Computed values

- BaMg$_2$AsSb in P3m1: PBEsol+D3 computed band-gap energy 0.72 eV
- InGaP2 in R3m: r2SCAN+D3(BJ)-ATM computed band-gap energy 1.26 eV [lab value: Ga0.5In0.5P (alloy, F-43m): band gap 1.98 eV]